Task: estimate the HSE result for an As atom occupying a Ge lattice site (8-fold site) in Ge4 Ni2 Sn1 Y4 [P$\bar{1}$] (substituted fraction x = 1/12).
Answer: energy of substitution -0.49 eV

Task: estimate the GGA-PBEsol result for a Be atom occupying a Sn lattice site in Cu3 Sn1 [P6$_3$/mmc] (substituted fraction x = 1/6).
Answer: energy of substitution 0.53 eV

Task: estimate the GGA-PBEsol result for Cl substituting for O in LiNO3 [C2/c] (1 in 18) (remark: doubtful: it relaxed to a cell whose proportions differ from the given one's by over 8%).
Answer: energy of substitution 2.51 eV

Task: estimate the GGA-PBEsol result for Li substituting for Mg in MgYSn2 [P4/mmm] (1 in 8).
Answer: energy of substitution -0.24 eV

Task: estimate the SOGGA11 result for a N atom occupying a Se lattice site (site 1 of 2) in As1 Se3 Y4 [I4/mmm] (substituted fraction x = 1/12) (remark: doubtful: it includes the strain energy of another functional's geometry).
Answer: energy of substitution 2.11 eV

Q: What does mBEEF give for a Ca atom occupying a Mg lattice site (site 3 of 3) in In1 Mg5 [C2/m] (substituted fraction x = 1/45) (remark: doubtful: it includes the strain energy of another functional's geometry)?
A: The energy of substitution is 0.05 eV.

Task: estimate the r²SCAN result for Sn substituting for Al (next to 4 Sb) in In4Al3As2Sb5 [Cm] (1 in 9).
Answer: energy of substitution 1.08 eV

Q: What does GGA-PBEsol give for a Rh atom occupying a Co lattice site in Al1 Co1 Mn2 [F$\bar{4}$3m] (substituted fraction x = 1/8) (remark: doubtful)?
A: The energy of substitution is -0.36 eV.

Task: estimate the SevenNet-l3i5 (machine-learned potential) result for a Ge atom occupying a S lattice site in hawleyite (CdS) (substituted fraction x = 1/16).
Answer: energy of substitution 2.72 eV

Q: What does r²SCAN give for a Ru atom occupying a Rh lattice site in Li1 Rh1 Sb1 Sc1 [F$\bar{4}$3m] (substituted fraction x = 1/8)?
A: The energy of substitution is 1.17 eV.

Task: estimate the r²SCAN result for Ru substituting for Mo in MoN [P3m1] (1 in 18).
Answer: energy of substitution 1.51 eV

Task: estimate the r2SCAN+D3(BJ)-ATM result for a Cl atom occupying a C lattice site in C1 Hf3 Sb1 [Cmcm] (substituted fraction x = 1/6).
Answer: energy of substitution 1.54 eV